Computed values

crystal, case, functional, remark, result
Si(OSiH3)2(SiH3)-H + H2SO5 reaction in water oxidizing the Si-H bond (cluster model of silicon's native oxide), "3 further explicit waters, etchant at 1 mol/L, its parts already together, multistep oxidation", ωB97M-V/SMD//B3LYP-D4, this method missed its lab check, "electronic energy of the reactant complex relative to the isolated reactants -30.5 kJ mol⁻¹; TS1 electronic energy relative to infinitely separated reactants (Si-O bond forming, 3 H transfers) 32.0 kJ mol⁻¹; electronic energy of the second transition state relative to the separated reactants (H-O forms, Si-H breaks, O-O breaks and 3 H transfers) 62.7 kJ/mol; electronic energy of the product complex relative to the isolated reactants -509.2 kJ mol⁻¹"
H3PO4-induced Si–O scission of Si(OH)3-OSi(NH2)3 (SiON cluster model) in water, "3 further explicit waters, etchant at 1 mol/L, associative path", ωB97M-V/SMD//B3LYP-D4, this method missed its lab check, electronic energy of the reactant complex relative to the isolated reactants -99.0 kJ mol⁻¹; TS1 electronic energy relative to the free reactants (Si-O bond forms) -63.8 kJ mol⁻¹; electronic energy of the adduct intermediate relative to the separated reactants -72.4 kJ mol⁻¹; electronic energy of TS2 (Si–O bond cleavage and 2 H transfers) relative to separated reactants -33.3 kJ mol⁻¹; electronic energy of the product complex relative to the isolated reactants -87.8 kJ mol⁻¹
OH⁻-induced Si–N bond scission at the SiF2-NH unit of the silicon nitride model ring SiF2NH(SiH2NH) in water, "3 further explicit waters, etchant at 1 mol/L, associative path", ωB97M-V/SMD//B3LYP-D4, this method missed its lab check, electronic energy of the reactant complex relative to the isolated reactants -24.9 kJ mol⁻¹; electronic energy change from the isolated reactants to the first TS (silicon–oxygen bond formation and hydrogen transfer) -26.5 kJ mol⁻¹; electronic energy of the adduct intermediate relative to the separated reactants -131.1 kJ mol⁻¹; electronic energy of TS2 (Si–N bond cleavage and 2 H transfers) relative to separated reactants -115.3 kJ mol⁻¹; electronic energy of the product complex relative to the isolated reactants -240.7 kJ mol⁻¹
the aqueous cleavage of the Si-O bond of Si(OH)3-OH by OH⁻, "4 further explicit waters, etchant at 1 mol/L, associative path", ωB97M-V/SMD//B3LYP-D4, this method missed its lab check, electronic energy of the reactant complex relative to the isolated reactants -87.7 kJ mol⁻¹; TS1 electronic energy relative to the free reactants (Si-O bond forms) -33.3 kJ mol⁻¹; electronic energy of the adduct intermediate relative to the separated reactants -75.8 kJ mol⁻¹; ΔE_elec of the Si–O bond-breaking transition state TS2 vs. separated reactants -32.9 kJ mol⁻¹; electronic energy of the product complex relative to the isolated reactants -87.4 kJ mol⁻¹